DFT results

1. h-BN (space group P63/mmc), Mg on B's site next to a vacancy of N, at the measured lattice, charge -2, atom: B with 2 N at 1.49 to 1.62 Å and 1 B at 1.86 Å, 1.2 Å from the defect: r2SCAN (remark: the vacancy's electrons may be shared out unevenly) Bader charge of B (ground state) 0.94 e, change in the Bader charge of B (from the perfect crystal) -1.28 e
2. rhombohedral Sb2Te3 (space group R-3m), Ta on Sb's site: HSE06 (remark: an unsure finite-size correction; a less sure level; a charge may not be stable; this method missed its lab check on levels) zero phonon line (hole capture at charge +1) 0.28 eV, emission peak if radiative (hole capture at charge +1) 0.19 eV, emission width at 300 K (hole capture at charge +1) 0.16 eV